Q: What does HSE06-D3(BJ)//r2SCAN+rVV10 give for the reaction Ga(CH3)3(g) + H* → Ga(CH3)2* + CH4(g) (exchange with a surface group; the molecule's C atom bonds to the surface group's H atom, and the rest of the molecule stays on the surface) at a surface N adatom on H-covered GaN(0001)-(2×2) surface with N adatoms (1.05 nm² surface cell) (remark: not checked against measurements; a lower path may exist)?
A: The apparent barrier referenced to separated reactants is 0.45 eV and the Ea,rev (from adsorbed products) is 1.72 eV.

Q: What does PBEsol ΔSCF on r2SCAN+rVV10 geometries give for an F atom (bonded to Ti) of intact adsorbed TiF4 on clean NiAl(110) (at a coverage of 1.08/nm²) (remark: its lab check passed, but had no case like this)?
A: The F 1s XPS peak position on a Fermi-referenced binding-energy scale calibrated with one measured line is 684.30 eV.

Task: estimate the ωB97X-D3(BJ) result for gaseous IrMe(CO)2⁺ (doublet, cation of: dicarbonyl(methyl)iridium).
Answer: shortest Ir–C bond length (central atom to ligand) 1.981 Å, longest Ir(center)–C(ligand) distance 2.057 Å, smallest C–Ir–C bond angle 89 deg and maximum bond angle θ(C-Ir-C) 178 deg

Task: estimate the r2SCAN ΔSCF result for the C_i-H_i associate in 4H-carborundum (4H polytype, charge +1, on the C site with 4 Si at 1.88 to 1.90 Å, atom: Si with 4 C at 1.83 to 1.87 Å, 1.9 Å from the defect) (remark: such values missed their lab check; the frozen core may make Si's shifts 10 to 20% too large).
Answer: Si 2p core-level shift relative to the same site in the perfect crystal 0.60 eV, Si 2p core-level shift with respect to the site-averaged pristine bulk value 0.58 eV, initial-state contribution to the Si 2p core-level shift relative to the same site in the perfect crystal 0.68 eV and screening contribution to the Si 2p binding-energy shift with respect to the corresponding site in the pristine crystal -0.08 eV

Q: What does PBEsol give for Ga-doped m-Hf0.5Zr0.5O2 (P21/c), 12.5 cat% Ga, with 3.12% compensating O vacancies (in-plane lattice fixed to the polar phase's (001) plane at +2% biaxial strain, most stable orientation of this phase, one Hf14Zr14Ga4O62 special quasirandom structure) (remark: not checked against measurements)?
A: The minimum pseudocubic lattice parameter is 5.096 Å, the intermediate pseudocubic lattice parameter is 5.114 Å and the maximum pseudocubic lattice parameter is 5.349 Å.

Q: What does PBEsol give for the (02-21) twin boundary in corundum Al2O3 (remark: not checked against measurements)?
A: The GBE (grain boundary energy) is 1.692 J/m2.

Task: estimate the rev-vdW-DF2 result for BNB(ads) → BN(ads) + B(ads) on the Ir(211) surface (remark: this method missed its lab check).
Answer: activation energy from the adsorbed reactant 1.23 eV

Task: estimate the r2SCAN+rVV10 result for wurtzite AlN with In on 33.3% of the cation sites ((0001) film at +3% biaxial strain, one quasi-random Al32In16N48 cell) (remark: not checked against measurements).
Answer: longitudinal wave velocity along the c axis at constant electric displacement 7.96 km/s

Q: What does B2GP-PLYP-D3(BJ)//ωB97X-D3(BJ) give for gaseous Si(SiH3) (name: (silyl)silicon)?
A: The IP_ad is 7.60 eV.

Q: What does r2SCAN give for a Ga atom (bonded to 4 O; 3.39 Å from the defect) at interstitial H (charge -1; as H on metal; nearest metals In at 1.8 Å, Ga at 2.1 Å, Ga at 3.1 Å, Ga at 3.4 Å and Ga at 3.7 Å) in amorphous InGaO_x (In/Ga = 1/2) (remark: such values missed their lab check; a learned potential made the glass; usually not the lowest form at this charge)?
A: The ⁷¹Ga NMR quadrupolar coupling parameter C_Q is 6.2 MHz and the quadrupole asymmetry parameter η is 0.17.

Task: estimate the LC-ωPBE-D3(BJ)/SMD//B3LYP-D4 result for the aqueous cleavage of the Si-O bond of Si(CH3)3-OSi(OH)3 (a cluster model of a silylated oxide or low-k film) by water (helped by HF) (3 additional explicit water molecules, 1 M etchant, direct pathway without adduct formation) (remark: this method missed its lab check).
Answer: Gibbs free energy of association of the separated reactants into the reactant complex at 25 °C 24.2 kJ mol⁻¹, Gibbs energy of the transition state relative to the separated reactants (Si-O forms, Si-O breaks and H transfer, 25 °C) 108.1 kJ/mol and Gibbs free energy of the product complex relative to the separated reactants at 25 °C 42.7 kJ mol⁻¹

Task: estimate the binary-encounter-Bethe (BEB) theory on Hartree-Fock orbitals with an ωB97M-V threshold result for gaseous SbH3 (name: antimony trihydride) (remark: not checked against measurements).
Answer: electron-impact TICS at 10 eV 0.0382 Å², electron-impact TICS at 12 eV 0.508 Å², electron-impact TICS at 15 eV 1.63 Å², electron-impact TICS at 20 eV 3.25 Å², electron-impact TICS at 30 eV 5.13 Å² and electron-impact TICS at 50 eV 6.07 Å²

Q: What does RPBE give for In cluster with 4 atoms on Ta(110) (most stable structure located, not reacted with the substrate) (remark: the same calculation in r2SCAN+rVV10 missed its lab check)?
A: The binding energy per atom relative to isolated adatoms (positive = bound) is 0.13 eV, the ΔE for detaching one adatom to infinite separation on the surface is 0.17 eV, the average binding energy per atom of the supported cluster, free-atom reference (positive = bound) is 2.54 eV and the E_frag (2 + 2 atoms, fragments adsorbed) is 0.29 eV.

Task: estimate the ωB97M-V//ωB97X-D3(BJ) result for the gas-phase ion-pair formation e⁻ + ZrCp → Zr⁺ + Cp⁻ + e⁻ (remark: not checked against measurements; a ground state's spin is unsure; an atom's spin-orbit lowering may be too small).
Answer: 0 K thermochemical threshold energy 8.76 eV

Q: What does HSE06 give for one added water molecule (whole or as two hydroxyls) in amorphous InGaZnO4 of low density (5.24 g/cm³) (at a site beside a void where it rests at charge 0 as two hydroxyls, with O bonded to Ga at 1.89 Å, In at 2.20 Å, and O bonded to Zn at 2.11 Å, Zn at 2.12 Å, In at 2.28 Å, Fermi level at the conduction band minimum, against water vapour) (remark: a learned potential made the glass; not checked against measurements, and a related check on crystals missed; without dispersion; one site in one model; includes a lasting rearrangement of the glass)?
A: The E_f (q = 0) is -1.25 eV.

Task: estimate the B2GP-PLYP-D3(BJ)//ωB97X-D3(BJ) result for gaseous TiH⁻ (triplet, anion of: titanium monohydride) (remark: the singlet is spin-contaminated, so the true gap is probably about twice this).
Answer: triplet-to-singlet electronic energy change 0.54 eV